{"formula": "hexagonal MoP(10-11)/cubic CrN(100) interface", "xc": "r2SCAN+rVV10 with HSE06 band edges", "remark": "this method failed a lab check: a barrier's change between two metals on one substrate", "electron barrier [eV]": 0.44, "hole barrier [eV]": 1.18}
{"formula": "YZn/H-terminated diamond(110) stack", "xc": "r2SCAN with HSE06 band edges", "remark": "this method failed its lab check", "electron barrier [eV]": 4.59, "hole barrier [eV]": 0.70}
{"formula": "ScTaO₄/single-layer MoS₂ interface", "xc": "r2SCAN with hybrid band edges", "remark": "a learned potential made the glass; this method failed its lab check", "electron barrier [eV]": 1.672, "hole barrier [eV]": 1.987}
{"formula": "Mg₀.₇In₀.₃O₁.₁₅/Ge interface", "xc": "r2SCAN with hybrid band edges", "remark": "a learned potential made the glass; this method failed its lab check", "electron barrier [eV]": 0.277, "hole barrier [eV]": 3.152}
{"formula": "Pt(111)/La₂O₃(0001) (A-type sesquioxide type)", "xc": "r2SCAN+rVV10 with HSE06 band edges", "electron barrier [eV]": 3.32}
{"formula": "monoclinic TaSb₂(20-1)/bixbyite Gd₂O₃(110) interface", "xc": "r2SCAN+rVV10 with HSE06 band edges", "remark": "this method failed a lab check: a barrier's change between two metals on one substrate; 4f levels left out", "electron barrier [eV]": 2.42, "hole barrier [eV]": 2.97}
{"formula": "Zn(0001) on Ti-ended CaTiO3(010) (orthorhombic perovskite structure)", "xc": "r2SCAN+rVV10 with HSE06 band edges", "electron barrier [eV]": 0.34}
{"formula": "cubic LuMg(110)/trigonal BaMg₂Sb₂(0001) interface", "xc": "r2SCAN+rVV10 with HSE06 band edges", "remark": "this method failed a lab check: a barrier's change between two metals on one substrate", "electron barrier [eV]": 0.14, "hole barrier [eV]": 1.02}
{"formula": "W(110)/Li-terminated LiAlO₂(101) (γ-LiAlO2 type)", "xc": "r2SCAN+rVV10 with HSE06 band edges", "electron barrier [eV]": 1.62}
{"formula": "face-centered cubic Rh(111)/hexagonal SrIn₂P₂(0001) interface", "xc": "r2SCAN+rVV10 with HSE06 band edges", "remark": "this method failed a lab check: a barrier's change between two metals on one substrate", "electron barrier [eV]": 1.09, "hole barrier [eV]": -0.09}
{"formula": "ScGa2 on Si(111)", "xc": "r2SCAN with HSE06 band edges", "remark": "this method failed its lab check", "electron barrier [eV]": 0.30, "hole barrier [eV]": 0.82}
{"formula": "TiSe/AlN(0001) stack", "xc": "r2SCAN with HSE06 band edges", "remark": "this method failed its lab check", "electron barrier [eV]": 1.28, "hole barrier [eV]": 4.32}